Simulation summary

compound; symmetry; functional; remark; excess enthalpy over a mechanical mixture of R3 Hf3Se5Te and R3 Hf3S5Te [meV/atom]
Hf3Se2S3Te; P1; LDA; doubtful: it includes the strain energy of another functional's geometry; -0.769